Simulation summary

| Crystal | Space group | Theory | Remark | Result |
|---|---|---|---|---|
| 1L-MoSTe/1L-Mo0.5W0.5S2 | - | r2SCAN+rVV10 | - | adhesion energy 18.0 meV/Å^2; vdW gap width 3.70 angstrom; interface dipole barrier -0.106 eV |
| Mg contact on BP(001) | - | r2SCAN | - | γ_int 0.481 J/m2 |
| P4/mmm TiAl(001) on F-43m InSb(110), fit 2 | - | r2SCAN+rVV10 with HSE06 band edges | this method failed a lab check: a barrier's change between two metals on one substrate | Schottky barrier Φn -0.178 eV; Schottky barrier Φp 0.266 eV |
| P-43m Cu3NbSe4(100) on P42/nmc HfO2(001) | - | r2SCAN+rVV10 with HSE06 band edges | - | ΔEv (Cu3NbSe4 relative to HfO2) 4.22 eV; ΔEc (Cu3NbSe4 relative to HfO2) 0.0641 eV |
| tetragonal TiAl(001)/cubic PbSe(100) junction | - | r2SCAN+rVV10 | this method failed a lab check: work of separation | W_sep 2.86 J/m2 |
| film of monoclinic Pb2O3(10-1) on tetragonal Pb2ZrTiO6(100) [perovskite (110)] | - | r2SCAN+rVV10 with HSE06 band edges | - | ΔEv (Pb2O3 relative to Pb2ZrTiO6) 0.0301 eV |
| 1L-MoTeSe/1L-PtTe2 | - | r2SCAN+rVV10 | - | adhesion energy 16.2 meV/Å^2; vdW gap width 3.59 angstrom; interface dipole barrier 0.0999 eV |
| hexagonal VB2(10-11)/hexagonal Si3N4(10-10) junction | - | r2SCAN+rVV10 | this method failed a lab check: work of separation | W_sep 2.96 J/m2 |
| W3Mo/a-ZrO2 | - | r2SCAN | a learned potential made the glass | vacuum work function of the separated metal slab 4.22 eV; work of separation W_sep without relaxation 3.15 J/m2 |
| InRbO2 | R-3m | G0W0 with spin-orbit coupling | - | calculated VBM–CBM gap 4.10 eV |
| β-Al0.25In0.5Ga1.25O3/β-Ga2O3 on β-Ga2O3(010) | - | a dielectric-dependent hybrid with spin–orbit coupling | this method failed a lab check: barrier for holes | ΔEv (β-Al0.25In0.5Ga1.25O3 relative to β-Ga2O3) 0.153 eV |
| film of cubic Ba2MgWO6(110) on cubic BaSnO3(110), fit 2 | - | r2SCAN+rVV10 with HSE06 band edges | - | ΔEv (Ba2MgWO6 relative to BaSnO3) -0.0878 eV; ΔEc (Ba2MgWO6 relative to BaSnO3) 1.62 eV |